crystal & space group & case & functional & result \\
\hline
Ge-III & - & - & DFT-LDA & calculated minimum vertical band gap 0.446 eV \\
Sr2NiO4 & No. 139 & spins alternating (110) planes & DFT (PBEsol) & electronic density of states near the Fermi level (within about 0.4 eV) 1.133 states/eV per atom; maximum local spin moment 0.000 Bohr magnetons; ΔE relative to the ferromagnetic (FM) start 25.72 meV per Ni atom \\